Calculations on S1 Se1 Tl1 Y1 (P-6m2) with r2SCAN+rVV10 yield an electron effective mass m<sub>n</sub>* (density of states) of 1.1 m_0, a conduction-band effective DOS at room temperature of 2.8e+19 cm^-3, an energy separation to the next conduction band of 0.21 eV, a hole effective mass of 0.35 m_0, a DOS effective mass m*<sub>DOS</sub> (holes) of 0.38 m_0 and a valence-band effective DOS at room temperature of 5.8e+18 cm^-3.
Calculations on skutterudite CoAs<sub>3</sub> with DFT-r2SCAN yield an electron effective mass m<sub>n</sub>* (density of states) of 3.5 m_0, a conduction-band effective DOS at room temperature of 1.6e+20 cm^-3, an energy separation to the next conduction band of 0.00 eV, a hole effective mass of 0.080 m_0, a DOS effective mass m*<sub>DOS</sub> (holes) of 0.064 m_0 and a valence-band effective DOS at room temperature of 4.1e+17 cm^-3.
Calculations on C17H13N (C2/c) with r2SCAN+rVV10 yield an electron effective mass m<sub>n</sub>* (density of states) of 2.9 m_0, a conduction-band effective DOS at room temperature of 1.2e+20 cm^-3, an energy separation to the next conduction band of 0.04 eV, a hole effective mass of 24 m_0, a DOS effective mass m*<sub>DOS</sub> (holes) of 19 m_0 and a valence-band effective DOS at room temperature of 2.1e+21 cm^-3.
Calculations on F4 Na2 Pb1 (Fd-3m) with DFT-r2SCAN yield an electron effective mass m<sub>n</sub>* (density of states) of 7.4 m_0, a conduction-band effective DOS at room temperature of 5e+20 cm^-3, an energy separation to the next conduction band of 0.10 eV, a hole effective mass of 5.3 m_0, a DOS effective mass m*<sub>DOS</sub> (holes) of 22 m_0 and a valence-band effective DOS at room temperature of 2.5e+21 cm^-3.
With r2SCAN+rVV10, we obtain for Ce1 Cl5 Rb1 (C2/c) an electron effective mass m<sub>n</sub>* (density of states) of 48 m_0, a conduction-band effective DOS at room temperature of 8.3e+21 cm^-3, an energy separation to the next conduction band of 0.00 eV, a hole effective mass of 7.9 m_0, a DOS effective mass m*<sub>DOS</sub> (holes) of 12 m_0 and a valence-band effective DOS at room temperature of 1e+21 cm^-3.
With r2SCAN+U+rVV10, we obtain for Ag1 Cl6 Mn1 Tl1 (P312) an electron effective mass m<sub>n</sub>* (density of states) of 0.30 m_0, a conduction-band effective DOS at room temperature of 4.2e+18 cm^-3, a gap to the next-higher conduction band in the same spin channel of 0.92 eV, a hole effective mass of 1.5 m_0, a DOS effective mass m*<sub>DOS</sub> (holes) of 6.4 m_0 and a valence-band effective DOS at room temperature of 4.1e+20 cm^-3.
With r2SCAN+rVV10, we obtain for Ca3 H1 Na1 Sb2 (Immm) an electron effective mass m<sub>n</sub>* (density of states) of 1.2 m_0, a conduction-band effective DOS at room temperature of 3.1e+19 cm^-3, an energy separation to the next conduction band of 0.12 eV, a hole effective mass of 0.47 m_0, a DOS effective mass m*<sub>DOS</sub> (holes) of 1.0 m_0 and a valence-band effective DOS at room temperature of 2.6e+19 cm^-3.
Calculations on LaVO<sub>2</sub>(IO<sub>3</sub>)<sub>4</sub>·H<sub>2</sub>O (P2<sub>1</sub>) with DFT-r2SCAN yield an electron effective mass m<sub>n</sub>* (density of states) of 13 m_0, a conduction-band effective DOS at room temperature of 1.2e+21 cm^-3, an energy separation to the next conduction band of 0.00 eV, a hole effective mass of 9.4 m_0, a DOS effective mass m*<sub>DOS</sub> (holes) of 9.2 m_0 and a valence-band effective DOS at room temperature of 7e+20 cm^-3.
With r2SCAN+rVV10, we obtain for Br6 Hg1 Np1 Tl2 (R3) an electron effective mass m<sub>n</sub>* (density of states) of 14 m_0, a conduction-band effective DOS at room temperature of 1.3e+21 cm^-3, a gap to the next-higher conduction band in the same spin channel of 0.00 eV, an opposite-spin CB edge relative to the overall CB minimum of 0.58 eV, a hole effective mass of 2.0 m_0 and a DOS effective mass m*<sub>DOS</sub> (holes) of 1.6 m_0.
With DFT-r2SCAN, we obtain for BaLaInO4 (Pca21) an electron effective mass m<sub>n</sub>* (density of states) of 0.50 m_0, a conduction-band effective DOS at room temperature of 8.9e+18 cm^-3, an energy separation to the next conduction band of 0.36 eV, a hole effective mass of 1.3 m_0, a DOS effective mass m*<sub>DOS</sub> (holes) of 2.6 m_0 and a valence-band effective DOS at room temperature of 1.1e+20 cm^-3.
Calculations on Cr1 F4 Sb1 (Pmn2<sub>1</sub>) with r2SCAN+U yield an electron effective mass m<sub>n</sub>* (density of states) of 4.6 m_0, a conduction-band effective DOS at room temperature of 2.5e+20 cm^-3, a gap to the next-higher conduction band in the same spin channel of 0.00 eV, a hole effective mass of 1.6 m_0, a DOS effective mass m*<sub>DOS</sub> (holes) of 2.1 m_0 and a valence-band effective DOS at room temperature of 7.4e+19 cm^-3.
With DFT-r2SCAN, we obtain for Na3 Se6 Ti2 V1 (C2/m) an electron effective mass m<sub>n</sub>* (density of states) of 1.8 m_0, a conduction-band effective DOS at room temperature of 6.1e+19 cm^-3, a gap to the next-higher conduction band in the same spin channel of 0.21 eV, an opposite-spin CB edge relative to the overall CB minimum of 0.20 eV, a hole effective mass of 2.1 m_0 and a DOS effective mass m*<sub>DOS</sub> (holes) of 1.1 m_0.
Calculations on Cl1 S1 Si1 (P-1) with r2SCAN+rVV10 yield an electron effective mass m<sub>n</sub>* (density of states) of 1.1 m_0, a conduction-band effective DOS at room temperature of 2.8e+19 cm^-3, an energy separation to the next conduction band of 0.94 eV, a hole effective mass of 0.92 m_0, a DOS effective mass m*<sub>DOS</sub> (holes) of 1.7 m_0 and a valence-band effective DOS at room temperature of 5.8e+19 cm^-3.
With DFT-r2SCAN, we obtain for Ca2ZnP2 (Cmc21) an electron effective mass m<sub>n</sub>* (density of states) of 0.56 m_0, a conduction-band effective DOS at room temperature of 1e+19 cm^-3, an energy separation to the next conduction band of 0.93 eV, a hole effective mass of 0.54 m_0, a DOS effective mass m*<sub>DOS</sub> (holes) of 0.66 m_0 and a valence-band effective DOS at room temperature of 1.3e+19 cm^-3.
With DFT-r2SCAN, we obtain for F6 Hg1 K3 (P2<sub>1</sub>/c) an electron effective mass m<sub>n</sub>* (density of states) of 7.4 m_0, a conduction-band effective DOS at room temperature of 5e+20 cm^-3, a gap to the next-higher conduction band in the same spin channel of 0.00 eV, an opposite-spin CB edge relative to the overall CB minimum of 3.94 eV, a hole effective mass of 7.8 m_0 and a DOS effective mass m*<sub>DOS</sub> (holes) of 8.9 m_0.
With DFT-r2SCAN, we obtain for Au1 La3 S7 Sn1 (P6<sub>3</sub>) an electron effective mass m<sub>n</sub>* (density of states) of 2.7 m_0, a conduction-band effective DOS at room temperature of 1.1e+20 cm^-3, an energy separation to the next conduction band of 0.15 eV, a hole effective mass of 1.3 m_0, a DOS effective mass m*<sub>DOS</sub> (holes) of 2.2 m_0 and a valence-band effective DOS at room temperature of 8e+19 cm^-3.
Calculations on KCmS<sub>2</sub> (R-3m) with r2SCAN+rVV10 yield an electron effective mass m<sub>n</sub>* (density of states) of 1.2 m_0, a conduction-band effective DOS at room temperature of 3.3e+19 cm^-3, a gap to the next-higher conduction band in the same spin channel of 0.05 eV, a hole effective mass of 0.86 m_0, a DOS effective mass m*<sub>DOS</sub> (holes) of 1.4 m_0 and a valence-band effective DOS at room temperature of 4.1e+19 cm^-3.
Calculations on TlHg2MnCl8 (P-1) with r2SCAN+U+rVV10 yield an electron effective mass m<sub>n</sub>* (density of states) of 8.2 m_0, a conduction-band effective DOS at room temperature of 5.9e+20 cm^-3, a gap to the next-higher conduction band in the same spin channel of 1.49 eV, a hole effective mass of 8.0 m_0, a DOS effective mass m*<sub>DOS</sub> (holes) of 8.4 m_0 and a valence-band effective DOS at room temperature of 6.1e+20 cm^-3.
With DFT-r2SCAN, we obtain for Ce2 N6 Sr3 Zr1 (C2/m) an electron effective mass m<sub>n</sub>* (density of states) of 1.4 m_0, a conduction-band effective DOS at room temperature of 4e+19 cm^-3, an energy separation to the next conduction band of 0.13 eV, a hole effective mass of 1.5 m_0, a DOS effective mass m*<sub>DOS</sub> (holes) of 3.4 m_0 and a valence-band effective DOS at room temperature of 1.6e+20 cm^-3.
Calculations on Ca2Zn2P3 (C2/m) with DFT-r2SCAN yield an electron effective mass m<sub>n</sub>* (density of states) of 1.2 m_0, a conduction-band effective DOS at room temperature of 3.5e+19 cm^-3, an energy separation to the next conduction band of 0.18 eV, a hole effective mass of 0.43 m_0, a DOS effective mass m*<sub>DOS</sub> (holes) of 1.1 m_0 and a valence-band effective DOS at room temperature of 2.9e+19 cm^-3.
Calculations on Ag1 Bi1 Fr2 (Cmcm) with r2SCAN+rVV10 yield an electron effective mass m<sub>n</sub>* (density of states) of 0.16 m_0, a conduction-band effective DOS at room temperature of 1.7e+18 cm^-3, an energy separation to the next conduction band of 0.51 eV, a hole effective mass of 2.0 m_0, a DOS effective mass m*<sub>DOS</sub> (holes) of 3.3 m_0 and a valence-band effective DOS at room temperature of 1.5e+20 cm^-3.
With DFT-r2SCAN, we obtain for Pa1 S6 Sr2 V1 (P2<sub>1</sub>/c) an electron effective mass m<sub>n</sub>* (density of states) of 7.8 m_0, a conduction-band effective DOS at room temperature of 5.4e+20 cm^-3, a gap to the next-higher conduction band in the same spin channel of 0.00 eV, an opposite-spin CB edge relative to the overall CB minimum of 0.78 eV, a hole effective mass of 2.5 m_0 and a DOS effective mass m*<sub>DOS</sub> (holes) of 2.8 m_0.
Calculations on Rb2FeP2O6 (C2/m) with r2SCAN+U yield an electron effective mass m<sub>n</sub>* (density of states) of 16 m_0, a conduction-band effective DOS at room temperature of 1.6e+21 cm^-3, a gap to the next-higher conduction band in the same spin channel of 0.00 eV, a hole effective mass of 12 m_0, a DOS effective mass m*<sub>DOS</sub> (holes) of 16 m_0 and a valence-band effective DOS at room temperature of 1.6e+21 cm^-3.
Calculations on Cu1 Li1 Na2 Te2 (Ibam) with DFT-r2SCAN yield an electron effective mass m<sub>n</sub>* (density of states) of 0.20 m_0, a conduction-band effective DOS at room temperature of 2.2e+18 cm^-3, an energy separation to the next conduction band of 0.43 eV, a hole effective mass of 0.86 m_0, a DOS effective mass m*<sub>DOS</sub> (holes) of 1.1 m_0 and a valence-band effective DOS at room temperature of 2.8e+19 cm^-3.